Relaxed structures from a DFT study of interstitial In near the interface of amorphous HfO2 on amorphous In3GaZn2O8

They can include metastable forms and reference structures, such as a clean host or a free molecule. Learned potentials proposed many of the starting structures, and made any amorphous part.

A periodic cell (Ga20Hf80In61O320Zn40, charge +2, net moment 1 μB), relaxed in HSE06:
521
Lattice="11 11 0 -11 11 0 0 0 26.6804" pbc="T T T"
O 4.343 5.809 0.325
In 1.704 9.255 0.259
O 4.346 16.771 0.327
In 1.726 20.233 0.277
O -5.946 11.006 0.531
O 5.038 11.05 0.546
Ga 0.831 4.072 0.748
O -7.512 8.281 0.727
O 3.463 8.304 0.717
Ga 0.823 15.074 0.756
In -1.352 1.82 0.95
O -0.49 5.395 0.915
O -0.502 16.386 0.909
In -1.366 12.816 0.951
O 0.401 7.792 1.118
Zn -5.947 12.859 1.105
Zn 5.057 12.906 1.124
O 0.425 18.766 1.117
O -3.974 5.301 1.425
Zn -4.101 7.383 1.422
Zn 6.909 7.421 1.419
O -3.97 16.33 1.421
O -3.581 9.674 1.48
O 7.439 9.669 1.466
O -2.148 7.352 1.566
O -2.133 18.367 1.59
In -1.399 9.399 1.784
In -1.373 20.401 1.795
O 0.608 2.583 1.91
O 0.687 10.224 1.895
In -9.103 11.925 1.95
In 1.9 11.948 1.932
O 0.595 13.589 1.918
O 0.709 21.192 1.916
O 1.938 5.071 1.953
In -6.149 9.512 1.976
In 4.83 9.537 1.958
O 1.94 16.063 1.964
In 3.639 6.545 2.097
In 3.665 17.521 2.103
In -2.106 5.264 2.339
Zn -3.792 11.406 2.332
Zn 7.209 11.412 2.279
In -2.108 16.273 2.34
Ga 0.719 6.456 2.393
O -7.444 13.132 2.448
Zn -5.1 15.129 2.362
Ga 0.742 17.456 2.412
O -1.771 11.413 2.475
O 9.241 11.409 2.48
O 3.554 13.158 2.452
O -4.57 13.281 2.5
O 6.454 13.292 2.501
Zn 5.943 15.138 2.466
O 5.361 7.644 2.739
O -1.822 3.204 2.76
O -5.618 7.619 2.771
O -1.832 14.215 2.764
O 3.094 10.415 2.93
O -7.89 10.396 2.959
Zn 3.02 3.82 3.243
O 2.096 7.359 3.273
Zn 3.009 14.824 3.273
O 2.129 18.344 3.286
O 4.597 5.044 3.408
O 5.75 10.723 3.543
O 4.597 16.037 3.457
O -5.245 10.69 3.576
O -0.515 5.966 3.651
In 1.501 9.255 3.679
O -0.505 16.96 3.651
In 1.546 20.231 3.74
O -0.773 9.102 3.877
Zn -6.798 11.843 3.87
Zn 4.184 11.845 3.866
Zn 7.778 13.414 3.949
Zn -3.254 13.476 3.937
O -0.721 20.095 3.903
In -0.001 3.336 3.987
In -0.012 14.362 3.993
O -3.114 5.62 4.226
O -3.101 16.638 4.233
O 0.671 1.264 4.314
O 0.623 12.297 4.328
In -1.082 11.12 4.513
In 9.938 11.116 4.515
In 5.738 6.598 4.61
In -1.793 18.393 4.625
O 1.838 3.979 4.728
In -5.249 6.57 4.67
In -1.783 7.382 4.652
O 7.255 8.112 4.821
O 1.829 15.001 4.759
O -3.74 8.078 4.916
O -3.024 11.687 4.899
O 8.004 11.658 4.93
In -4.394 9.919 5.342
In 6.597 9.936 5.305
O 3.424 12.302 5.526
O -1.215 3.641 5.626
O -7.513 12.287 5.553
O -3.97 14.128 5.649
O -1.222 14.7 5.634
O 3.788 6.922 5.655
O 1.8 9.352 5.731
O 7.052 14.061 5.654
O 3.834 17.897 5.741
Ga -2.922 4.623 5.82
O -9.158 9.211 5.816
Ga -2.942 15.68 5.848
In 2.542 5.284 6.166
In 2.6 16.247 6.212
O -4.702 5.451 6.325
O 4.705 9.7 6.322
In -9.468 12.094 6.255
In 1.481 12.069 6.262
O -4.704 16.571 6.307
O -6.257 9.694 6.409
O -1.078 7.88 6.528
Ga 3.296 8.483 6.488
O -0.419 11.023 6.544
O 10.647 10.987 6.524
O -1.16 18.846 6.538
Ga -7.633 8.444 6.607
Zn -5.54 14.623 6.826
Zn 5.48 14.553 6.825
Ga 4.212 11.385 6.927
In -3.387 12.439 6.857
In 7.595 12.405 6.925
Zn 0.236 20.114 6.941
Zn 0.276 9.176 6.978
Ga -6.717 11.407 6.982
O 7.417 10.342 7.184
O -3.573 10.387 7.213
O 3.776 4.271 7.43
O -2.216 5.272 7.435
O 5.538 12.54 7.397
O -5.411 12.605 7.432
O 0.972 5.481 7.455
O 3.802 15.188 7.471
O -2.244 16.229 7.514
O 1.013 16.497 7.484
In -0.454 3.928 7.645
In -0.416 14.944 7.607
O 0.82 2.21 7.908
Ga -1.819 6.996 7.91
O -8.271 11.268 7.93
O 2.687 11.263 7.935
O 0.795 13.211 7.939
Ga -1.935 18.001 7.929
O -1.979 13.288 8.048
O -1.951 2.26 8.062
Zn -4.522 5.95 8.144
Zn 6.181 6.179 8.09
O 2.731 8.12 8.207
O -8.061 8.062 8.404
In 10.278 11.54 8.553
In -0.768 11.581 8.6
O -3.43 7.507 8.688
O 7.471 7.556 8.718
O -4.779 15.206 8.704
O 6.333 14.979 8.781
O 0.457 20.698 8.844
Zn 1.45 6.697 8.939
O 0.375 9.762 8.886
Zn 1.403 17.666 8.998
In -3.985 9.532 9.051
In 6.997 9.694 9.078
O -0.584 6.994 9.287
Zn 2.116 12.87 9.347
O -0.653 18.007 9.262
Zn 5.398 12.297 9.411
Zn -8.9 12.956 9.353
In 4.229 4.481 9.478
In -8.488 9.832 9.51
Zn -5.495 12.429 9.45
In -3.015 14.601 9.517
In 4.308 15.391 9.497
In 2.566 9.752 9.554
O 4.955 10.367 9.575
O -5.841 10.507 9.573
In -2.994 3.277 9.739
O -5.664 6.3 9.746
O 9.029 10.003 9.709
O 7.265 12.147 9.721
O -1.003 4.195 9.769
O 5.185 6.475 9.797
O -2.086 10.142 9.776
O -0.992 15.243 9.761
O 3.953 13.408 9.906
O -7.045 13.471 9.859
O -3.744 12.76 10.079
O 2.613 5.635 10.224
O 2.677 16.61 10.226
Ga -0.549 8.779 10.258
Ga -0.542 19.774 10.25
O -0.597 1.156 10.51
O -0.636 12.233 10.589
In -7.199 7.285 10.692
O 1.369 8.033 10.69
O -8.731 11.463 10.74
O 1.258 18.923 10.723
Ga -1.234 5.859 10.753
O 2.232 11.417 10.764
Ga -1.213 16.939 10.771
In 6.94 7.062 10.928
In -4.055 6.946 11.086
In 3.706 7.178 11.139
O -4.499 8.918 11.088
O 6.638 9.087 11.145
O -3.026 16.24 11.086
O 1.613 2.957 11.158
O -3.015 5.203 11.166
O 1.616 13.943 11.173
O -1.889 7.628 11.266
In 8.514 11.52 11.251
In -2.54 11.669 11.302
O -1.907 18.639 11.315
O -7.469 9.146 11.402
Ga -5.861 10.116 11.5
Ga 5.144 10.117 11.536
In -0.388 14.11 11.48
In -0.419 2.991 11.569
O 3.56 9.147 11.592
O -2.518 2.645 11.755
Zn -10.274 11.348 11.863
Zn 0.673 11.346 11.878
In -7.482 12.926 11.894
In 3.516 12.869 11.943
O -0.248 9.609 12.024
O 4.007 4.047 12.115
In 1.999 4.767 12.083
O -0.166 5.183 12.146
In 2.031 15.768 12.092
O -0.146 16.248 12.128
O -0.224 20.64 12.06
O -5.646 11.874 12.224
O 5.391 11.861 12.234
O 3.982 14.985 12.156
O -2.263 13.678 12.322
O -5.857 6.736 12.46
O 5.389 6.727 12.514
In 1.303 8.296 12.774
In 1.264 19.238 12.785
Zn -2.978 4.149 12.903
O -3.152 10.597 12.93
Zn -2.99 15.451 12.884
O 8.045 10.66 13.03
O 2.596 6.569 13.134
In -1.959 8.694 13.053
In -1.923 19.768 13.083
O -0.182 1.498 13.158
Ga 4.912 16.082 13.247
Ga 4.951 5.078 13.253
O 2.163 17.393 13.447
O -8.392 12.002 13.548
O -0.278 12.058 13.46
O -5.864 9.829 13.623
O 2.568 11.967 13.582
O 5.221 9.844 13.713
O -0.317 7.418 13.799
O -4.6 15.123 13.8
O 6.359 15.129 13.784
O 1.232 3.916 13.932
O -3.405 7.49 13.877
Zn -5.242 8.004 13.911
O 1.085 14.772 13.879
O -0.388 18.489 13.9
Zn 5.848 8.018 13.977
Hf -4.708 11.418 14.117
Zn -1.792 13.273 14.14
O -3.304 18.656 14.054
Hf 6.367 11.409 14.213
Zn -7.675 10.349 14.306
Zn 3.373 10.337 14.337
O -1.833 4.548 14.412
Hf -0.055 5.529 14.356
O -1.751 15.554 14.422
Hf 0.072 16.592 14.384
O 2.238 8.737 14.639
O 2.232 19.735 14.612
Hf 1.201 2.026 14.677
Zn 9.814 11.728 14.72
Hf 1.156 12.938 14.745
O 4.326 5.299 14.999
In -1.133 10.627 15.048
O 4.292 16.301 14.997
O -5.775 12.949 15.11
O 5.204 12.923 15.095
O -2.863 11.823 15.166
Hf 3.13 6.972 15.323
O -10.475 10.953 15.394
O 8.095 11.477 15.373
Hf 3.081 17.957 15.375
Zn -2.785 6.67 15.485
Zn -2.676 17.79 15.591
O -0.532 2.444 15.668
O -6.138 7.973 15.656
O 4.89 7.96 15.688
O 0.744 10.96 15.685
O -0.626 13.472 15.704
O 1.472 5.898 15.786
Hf -5.175 14.934 15.784
Hf 5.802 14.905 15.759
O 1.502 16.79 15.939
O -4.974 10.766 16.123
O -1.024 5.945 16.221
O 5.935 10.8 16.224
O 2.446 13.337 16.249
O -8.519 13.357 16.226
O 3.27 10.643 16.324
O -7.826 10.693 16.272
O -0.972 16.989 16.26
Hf -1.754 3.844 16.44
O -4.081 5.456 16.39
O 7.464 13.813 16.385
O -3.506 13.885 16.433
O -3.984 16.459 16.402
Hf -1.736 14.997 16.526
Hf -9.612 9.744 16.689
Hf -6.665 12.233 16.834
Hf 1.606 9.625 16.882
Hf 4.372 12.234 16.864
O -3.34 7.976 16.964
O 7.638 7.98 17.059
Hf -5.185 8.94 17.151
Hf 5.795 8.956 17.203
O 2.458 18.828 17.245
O 2.536 7.761 17.258
Hf 7.777 11.917 17.308
Hf -3.241 11.992 17.255
O -6.348 14.423 17.337
O 4.647 14.408 17.335
O -0.152 8.288 17.386
O -1.539 10.682 17.405
O -0.196 19.319 17.397
O 0.143 4.13 17.584
Hf 0.618 6.366 17.61
O 0.114 15.101 17.646
O 9.468 10.709 17.668
Hf 0.664 17.454 17.707
Hf 2.028 3.321 17.903
Hf 2.023 14.325 17.916
O -1.747 2.107 18.226
O -2.356 4.676 18.206
Hf -3.915 6.029 18.341
Hf -1.958 8.816 18.288
O -5.047 12.294 18.283
O 5.943 12.288 18.341
O -1.796 13.025 18.297
O -2.36 15.677 18.294
O -5.653 7.413 18.419
Hf -3.926 17.06 18.37
Hf -1.96 19.837 18.356
O 5.356 7.41 18.469
O -6.468 9.907 18.494
O 7.222 10.041 18.544
O -3.73 10.057 18.509
O -9.696 10.697 18.463
O 4.504 9.888 18.572
O 1.36 10.627 18.576
O 2.176 5.185 18.699
O -7.624 12.897 18.67
O 3.37 12.913 18.701
O 2.191 16.179 18.739
O 0.908 2.156 19.116
O 0.897 13.112 19.098
Hf -0.506 0.592 19.223
Hf -0.511 11.57 19.211
O -5.007 15.815 19.326
O 5.988 15.828 19.325
Hf -0.942 3.698 19.432
Hf -7.333 8.162 19.418
O -0.295 5.909 19.495
O -2.624 7.226 19.453
Hf 3.714 8.146 19.516
Hf -5.753 14.009 19.454
Hf 5.247 14.016 19.461
Hf -0.934 14.667 19.485
O -0.298 16.883 19.534
O -2.634 18.205 19.502
O 1.528 18.723 19.738
O 1.587 7.765 19.801
O -0.966 9.567 19.903
Hf -5.081 10.707 20.009
O -0.969 20.516 19.997
Hf 5.91 10.716 20.053
Hf -8.49 11.692 20.092
Hf 2.519 11.7 20.127
O -4.164 13.441 20.5
O 6.834 13.462 20.517
Hf 1.547 5.8 20.632
O -1.158 1.964 20.693
O -2.282 4.527 20.716
O 3.672 6.503 20.667
O -8.272 9.727 20.73
O -6.472 12.036 20.712
O 4.533 12.054 20.747
O -1.146 12.923 20.703
Hf 1.549 16.786 20.656
O 3.649 17.578 20.667
O 2.752 9.755 20.821
O -2.253 15.496 20.783
O -5.924 9.037 20.885
O 0.492 4.014 21.027
O 5.088 9.025 20.954
O -10.349 11.205 20.994
O 0.64 11.209 21.004
O 0.511 14.98 21.035
Hf -1.689 6.364 21.13
Hf 0.732 9.106 21.196
O -6.66 14.687 21.178
O 4.306 14.705 21.159
Hf -1.686 17.353 21.159
Hf 0.72 20.09 21.188
O -3.689 10.64 21.388
O 7.33 10.654 21.401
O -8.688 12.942 21.713
O 2.309 12.939 21.744
O 0.114 7.005 21.864
O 0.124 17.994 21.885
Hf -3.492 3.503 22.003
Hf -3.532 14.489 22.001
Hf 0.327 2.166 22.079
O -2.953 7.618 22.083
Hf 0.324 13.137 22.1
O -2.949 18.62 22.101
Hf 4.409 16.504 22.245
Hf 4.401 5.49 22.284
O -4.576 5.215 22.392
O -4.577 16.224 22.402
O 2.257 5.647 22.536
O 2.273 16.648 22.547
Hf -7.085 9.143 22.599
Hf 3.896 9.178 22.653
Hf -2.796 9.53 22.668
Hf 8.231 9.531 22.669
Hf -6.84 13.142 22.666
Hf 4.171 13.171 22.673
O 1.955 8.583 22.841
O -0.778 9.419 22.767
O 1.979 19.573 22.814
O -0.754 20.41 22.794
O -2.125 5.369 23.065
O -6.784 11.034 23.118
O 4.226 11.07 23.149
O -2.121 16.395 23.101
O -2.086 2.623 23.274
O -6.183 7.382 23.267
O 4.778 7.394 23.294
O -4.804 13.358 23.264
O 6.212 13.372 23.262
O -2.102 13.629 23.266
O 4.051 15.062 23.645
O 0.607 0.689 23.716
O 4.033 4.036 23.663
O 0.613 11.677 23.724
O 0.439 3.26 23.817
Hf -3.721 6.589 23.801
Hf 1.352 6.872 23.826
O 0.43 14.25 23.826
Hf -3.714 17.598 23.814
Hf 1.36 17.882 23.834
O -2.375 10.919 24.238
O -3.709 8.646 24.267
O 7.307 8.653 24.268
O 8.637 10.915 24.253
Hf -1.274 4.223 24.551
O -7.785 12.809 24.567
O 3.22 12.853 24.582
Hf -1.274 15.216 24.552
Hf -0.485 10.251 24.68
Hf -3.45 12.699 24.67
Hf 7.553 12.704 24.673
Hf -0.465 21.255 24.69
O -7.241 9.197 24.842
O -0.056 5.917 24.911
O 3.744 9.237 24.866
O -4.859 11.2 24.944
O -0.056 16.919 24.91
O -5.227 5.814 25.001
O 5.758 5.817 24.995
O 2.813 6.32 25.046
O 6.154 11.201 24.955
O 2.822 17.314 25.048
O 0.582 8.512 25.238
O 0.612 19.514 25.241
Hf 1.182 1.909 25.257
Hf -6.868 11.108 25.271
Hf 4.144 11.152 25.291
Hf 1.174 12.903 25.271
O -2.956 3.512 25.476
O -2.568 6.243 25.474
O -2.963 14.511 25.472
O -2.582 17.256 25.506
Hf 3.852 4.36 25.628
Hf -6.493 7.392 25.594
Hf 4.494 7.415 25.592
Hf 3.842 15.336 25.611
Hf -3.705 9.901 26.087
Hf 7.324 9.899 26.074
O -0.132 0.576 26.193
O -0.4 3.127 26.205
O -1.704 9.157 26.216
O -0.151 11.565 26.186
O -0.408 14.116 26.21
O -1.676 20.154 26.221
O 2.169 3.516 26.28
Zn -4.246 4.676 26.304
O 2.155 14.517 26.288
Zn -4.219 15.712 26.294
Hf -0.971 7.118 26.361
O 5.264 14.188 26.4
Hf -0.958 18.111 26.368
O 6.049 8.325 26.547
O -8.608 11.284 26.521
O 2.377 11.313 26.514
O -5.74 14.229 26.466
O -4.945 8.302 26.56
O -3.039 11.965 26.617
O 7.971 11.967 26.628
